Computed values

compound	space group	case	theory	shortest Cd-Te distance (among the unstrained crystal's neighbours, at the highest stress) [Å]	longest Cd-Te distance (among the unstrained crystal's neighbours, at the highest stress) [Å]
CdTe	F-43m	in tension along [110], other stresses relaxed	r2SCAN	2.82	3.05